DFT results

- Hf3S2Se3Te (Cm): r2SCAN+D3(BJ) cell volume per atom 25 Å3/atom